Computed values

Task: estimate the HSE06 result for the (11-20) surface of CaLaAsSe (space group R3m) (10.7 Å film).
Answer: average nearest-neighbor distance 2.923 angstrom, slab thickness between the outermost nuclei 8.767 angstrom and shortest interatomic distance 2.867 angstrom

Q: What does LDA give for a neutral V_Co center in CoGeTe (space group Pbca) (24 atoms/cell) (remark: doubtful)?
A: The net spin magnetic moment per cell is 0.005 μB and the largest local magnetic moment (spin contribution) is 0.001 μB.

Q: What does WC give for a neutral Sn_Ta center in Ti3TaSn2 (space group P-3m1) (54-atom supercell, elemental reference states) (remark: doubtful: it includes the strain energy of another functional's geometry)?
A: The defect formation enthalpy ΔHf is 0.9 eV.

Task: estimate the BEEF-vdW result for a neutral Al_Mo center (next to 9 Al and 3 Co) in Mo2CoAl9 (space group P1) (36 atoms/cell).
Answer: density of electronic states g(E) within roughly 0.4 eV on either side of the Fermi level 0.418 states/eV per atom, spin polarization around the Fermi energy -10.35 %, net spin magnetic moment per cell 2.377 μB and largest local magnetic moment (spin contribution) 0.565 μB

Task: estimate the r2SCAN+rVV10 result for a Ge_Sn center (site 1 of 2) in MoReSn2S8 (space group P1) (1 of 6 replaced).
Answer: unit cell dimension a 3.306 angstrom, unit cell dimension b 6.188 angstrom, c-axis length 12.33 angstrom and relative change in volume per atom -0.992 %

Task: estimate the MACE-MPA-0 (machine-learned potential) result for a neutral V_Y center (site 3 of 4) in Y5Ga3 (space group C2/m) (32-atom supercell, Y-rich conditions).
Answer: defect formation enthalpy ΔHf 2.4 eV

Q: What does r2SCAN give for a (110) slab of Fe3PtNi2 (~7 Å thick, indexed on the ordered crystal's axes, outermost Fe replaced by Ru) (remark: doubtful)?
A: The WF is 4.9 eV.

Task: estimate the r2SCAN result for a neutral Ca_i center in Ca4MgS5 (space group Immm) (30 atoms/cell).
Answer: largest atomic shift in the host crystal 2.397 angstrom

Q: What does r2SCAN give for a neutral V_Ni center in perovskite LiNiH3 (40 atoms/cell)?
A: The avg. 1NN radial relaxation around the defect (+ outward, − inward) is 0.101 angstrom and the largest atomic shift in the host crystal is 0.114 angstrom.

Task: estimate the AM05 result for the (10-10) surface of Ti3Ru2Sn3 (space group P-62m) (d_slab = 6.3 Å) (remark: doubtful: it includes the strain energy of another functional's geometry).
Answer: surface energy per unit area 2.0 J/m^2

Task: estimate the PBEsol result for the (1 1 0) surface of ordered Zr0.5Ti0.5Fe (space group P4/mmm) (d_slab = 8.5 Å).
Answer: surface energy per unit area 2.3 J/m^2

Task: estimate the r2SCAN result for the (001) surface of Nb3CN2 (space group Immm) (18.8 Å film).
Answer: surface energy per unit area 2.0 J/m^2

Task: estimate the r2SCAN result for a neutral C_i center in Ag5Pb2O6 (space group P-31m) (26 atoms/cell).
Answer: largest atomic shift in the host crystal 1.018 angstrom

Task: estimate the PBEsol result for the (1 1 0) surface of Ba2MgAu (space group P4/mmm) (d_slab = 11.4 Å).
Answer: density of electronic states g(E) within roughly 0.2 eV on either side of the Fermi level 0.985 states/eV per atom

Task: estimate the r2SCAN result for Al2BiSbO8 (space group Cmmm).
Answer: average volume per atom 11 Å3/atom

Task: estimate the PBEsol result for CoPdPt2Se6 (space group R-3).
Answer: ΔHf -0.3 eV per atom